Compound; Symmetry; System; Theory; Remark; Result; experiment
ordered Hf0.25Zr0.25Ti0.5O2; Cmm2; chlorine incorporated on the oxygen sublattice (site 2 of 4), site fraction 1/16; DFT (LDA); -; "cell spin magnetic moment 0.930 μ_B; highest spin moment of any atom 0.256 μ_B"; -
Ba2CaHf2ZrO9; Amm2; -; DFT (LDA); doubtful: it includes the strain energy of another functional's geometry; ΔE_f -3.66 eV/atom; -
W2Mo2S5Se3; P3m1; neutral S vacancy (site 5 of 5), 36-atom cell; r²SCAN+D3(BJ); -; "mean outward NN displacement Δr around the defect -0.030 angstrom; largest displacement of a host atom 0.044 angstrom"; -
ScAl2N3; P-3m1; C substituting for N (next to 1 Al and 4 Sc), 1 in 18; BLYP; doubtful; cell spin magnetic moment 0.938 μ_B; -
AgAl(11-20) slab; R-3m; film thickness 13.3 Å; DFT-PBEsol; -; DOS near E_F (about ±0.2 eV) 0.401 states/eV per atom; -
rock-salt ClRb; Fm-3m; -; DFT-PBEsol; -; static k value 5.3; static permittivity = 5 (at 2 MHz)
Ti2Cl3Br3; Cm; -; PBE+D3(BJ); -; highest spin moment of any atom 0.836 μ_B; -
HfSnSi2O8; I-4m2; neutral Sn vacancy, 48-atom cell; DFT-PBE; -; "mean outward NN displacement Δr around the defect 0.126 angstrom; largest displacement of a host atom 0.204 angstrom"; -